Simulation summary

Formula & Symmetry & System & Theory & Surface energy γ [J/m2] & lab value \\
\hline
TiO2-II (010) & - & 11.0 Å thin film & DFT-PBEsol & 1.01 & TiO2 (rutile, P42/mnm): mean surface energy = 2.2 J/m² (calorimetry) \\
Al2NP (11-20) & R3m & 3.4 Å thin film & RPBE & 0.40 & - \\